Simulation summary

Task: estimate the PBEsol on rescaled r2SCAN geometries result for the Si-Cl complex (substitutional Si and off-center substitutional Cl on two Ru sites) in ruthenium (P6_3/mmc) (periodic simulation cell of 96 sites) (remark: the same calculation in r2SCAN missed its lab check on indium's pairs in Cu and Ag; may include binding to the vacancy beside Cl; the interaction reaches far, so further shells and periodic images may matter).
Answer: E_b of the most stable configuration found (E_b > 0 for attraction) 0.328 eV